Calculated properties

- monoclinic Pd4Hf3Sc [Pm, no. 6]: r2SCAN unscreened Drude plasma energy 3.06 eV, minimum unscreened plasma energy over polarizations 2.76 eV, position of the lowest plasmon resonance 12.44 eV, −ε′/ε″ (633 nm) 0.05, fraction of incident sunlight absorbed by an opaque specimen 44 %, visible light transmittance of a 10 nm film 30 %